Simulation summary

Crystal; Space group; Method; Result
Cl6InLi2Na; R3; r2SCAN; "electron DOS effective mass 0.90 mₑ; effective density of states at the conduction band edge at 300 K 2.1e+19 cm⁻³; energy separation to the next conduction band 3.15 eV; effective hole mass 7.3 mₑ; hole density-of-states effective mass 15 mₑ; hole effective density of states (Nv) at 300 K 1.5e+21 cm⁻³"
AgAsF4O; P2_1/c; r2SCAN; "average atomic basin volume of silver from Bader analysis 19.3 Å^3; average atomic basin volume of arsenic from Bader analysis 5.4 Å^3; average atomic basin volume of oxygen from Bader analysis 13.1 Å^3; average atomic basin volume of fluorine from Bader analysis 13.4 Å^3"
InNi2U; Fm-3m; r2SCAN; "average atomic basin volume of uranium from Bader analysis 19.7 Å^3; average atomic basin volume of nickel from Bader analysis 15.2 Å^3; average atomic basin volume of indium from Bader analysis 18.2 Å^3"
LaTi4(PO4)6; P1; r2SCAN+U; "depth of the opposite-spin VBM below the overall VBM 2.86 eV; energy separation between the spin-up and spin-down conduction band minima 0.01 eV"
Ir6Sn2B; Fm-3m; r2SCAN; ΔH_f -0.14 eV per atom
AuBa2In7; P4mm; r2SCAN; "ε_2 at 3 eV excluding the intraband (Drude) term 14; ε_2 at 5 eV excluding the intraband (Drude) term 4.2"
FeMn2Ti; F-43m; r2SCAN; DOS(E_F) 0.14 per eV per atom
RhSnTm; P-62m; r2SCAN; "real part of the dielectric function at 633 nm 9.4; imaginary part of the relative permittivity at 633 nm 13"